DFT results

HSE gives a neutral missing titanium atom (v_Ti) in O3-lithium titanium disulfide (52-atom cell, from the pure elements) (remark: doubtful: it includes the strain energy of another functional's geometry) a formation energy E_f of 2.37 eV. GGA-PBEsol predicts that BaIn (001) [Cmcm, No. 63] (11.0 Å film) has a density of states within about 0.2 eV of the Fermi energy of 0.935 states/eV per atom. GGA-PBEsol predicts that Ba5SrZrO8 [Immm] has a bulk modulus B0 of 83 GPa. r²SCAN gives a carbon atom occupying a phosphorus lattice site (C_P) (6-fold site) in MgV6P4 [P-6m2, No. 187] (1 in 12) a density of states within about 0.4 eV of the Fermi energy of 0.749 states/eV per atom.